DFT results

HSE06 gives Cs₂MgBe₂Se₄ [No. 12] a calculated band gap of 3.36 eV.